Computed values

Task: estimate the r²SCAN result for tetragonal Sc2ZrGa in P4/mmm (remark: the magnetic order is undecided).
Answer: maximum magnetic moment on an individual atom 0.71 Bohr magnetons, magnetization 0.30 T, abs((N_↑ − N_↓)/(N_↑ + N_↓)) at EF 6 % and energetic preference for ferromagnetism over the lowest-lying alternative ordering 2 meV per magnetic atom

Q: What does HSE06 give for BaHf3V8O24 in P-1 (remark: the magnetic order is undecided)?
A: The maximum magnetic moment on an individual atom is 0.73 Bohr magnetons, the magnetization is 0.13 T and the energetic preference for ferromagnetism over the lowest-lying alternative ordering is 0.0 meV per magnetic atom.

Task: estimate the r²SCAN result for orthorhombic CaCoSi in Pnma.
Answer: maximum magnetic moment on an individual atom 1.03 Bohr magnetons, magnetization 0.00 T, abs((N_↑ − N_↓)/(N_↑ + N_↓)) at EF 0.00 % and energetic preference for ferromagnetism over the lowest-lying alternative ordering -27 meV per magnetic atom

Task: estimate the r²SCAN result for BaFe6Co6Sn6 in P-3.
Answer: maximum magnetic moment on an individual atom 2.89 Bohr magnetons, magnetization 0.94 T, abs((N_↑ − N_↓)/(N_↑ + N_↓)) at EF 12 % and energetic preference for ferromagnetism over the lowest-lying alternative ordering 26.1 meV per magnetic atom